Simulation summary

| Crystal | Symmetry | Case | Functional | Electron affinity [eV] |
|---|---|---|---|---|
| Ge1 O4 Sr2 (010) | Fddd | thickness t = 10.4 Å | GGA-PBEsol | 2.5 |